First-principles data

Formula & Space group & Case & Functional & Result & experiment \\
\hline
NbSn$_2$S$_6$ & C2/m & +1.5% [001] uniaxial strain & HSE06+D3(BJ) & density of states N(E) averaged over approximately E$_F$ ± 0.2 eV 0.110 states/eV per atom & - \\
Lu$_3$ZrAs$_4$ & Cmmm & - & HSE06 & density of states N(E) averaged over approximately E$_F$ ± 0.2 eV 0.206 states/eV per atom & - \\
hcp Cu & P6$_3$/mmc & - & LDA & density of states N(E) averaged over approximately E$_F$ ± 0.2 eV 0.299 states/eV per atom; avg. Fermi velocity v$_F$ 10.51 10⁵ m/s; G$_{VRH}$ 68.64 GPa; Young's modulus (Voigt–Reuss–Hill average) 184.7 GPa; stiffness matrix element C11 295.3 GPa; stiffness matrix element C12 171.9 GPa & Cu (Fm-3m): shear modulus 48.3 GPa (293 K, 99.9% purity), Young's modulus 117 GPa (hard temper) \\
SnGePb4 & Cm & at 2 GPa & OFR2 & density of states N(E) averaged over approximately E$_F$ ± 0.2 eV 0.197 states/eV per atom & - \\
Ta$_2$V$_3$Rh & R$\bar{3}$m & - & HSE06 & density of states N(E) averaged over approximately E$_F$ ± 0.2 eV 0.747 states/eV per atom; G$_{VRH}$ 85.17 GPa; Young's modulus (Voigt–Reuss–Hill average) 228.7 GPa; stiffness matrix element C11 350.4 GPa; stiffness matrix element C12 189.0 GPa; stiffness matrix element C13 171.9 GPa & - \\
LaPdAs & P$\bar{6}$m2 & - & LDA & density of states N(E) averaged over approximately E$_F$ ± 0.2 eV 0.304 states/eV per atom; avg. Fermi velocity v$_F$ 3.550 10⁵ m/s & - \\
LuCuO$_3$ & Pm$\bar{3}$m & keeping the LaCuO$_3$ lattice & r2SCAN & density of states N(E) averaged over approximately E$_F$ ± 0.2 eV 0.214 states/eV per atom; G$_{VRH}$ 67.95 GPa; Young's modulus (Voigt–Reuss–Hill average) 174.7 GPa; stiffness matrix element C11 260.3 GPa; stiffness matrix element C12 73.73 GPa; stiffness matrix element C44 54.85 GPa & - \\
Lu$_3$PdNi$_2$ & P4/mmm & - & HSE06 & density of states N(E) averaged over approximately E$_F$ ± 0.2 eV 0.472 states/eV per atom & - \\
Cu$_2$MnF$_6$ & C2/m & - & MGGAC & density of states N(E) averaged over approximately E$_F$ ± 0.2 eV 0.745 states/eV per atom; spin polarization around the Fermi energy -50.81 %; largest atomic spin magnetic moment 3.989 μB & - \\
Ta3VIr2 & Fmm2 & on the lattice of Ta3VCo2 & vdW-DF3-opt1 & density of states N(E) averaged over approximately E$_F$ ± 0.2 eV 0.729 states/eV per atom & - \\
BaZnPb6 & P4/mmm & - & LDA & density of states N(E) averaged over approximately E$_F$ ± 0.2 eV 0.416 states/eV per atom & - \\
Ti$_4$InPbN$_2$ & P$\bar{6}$m2 & under biaxial strain of -1.2% in the (0001) plane & LDA & density of states N(E) averaged over approximately E$_F$ ± 0.2 eV 0.704 states/eV per atom & - \\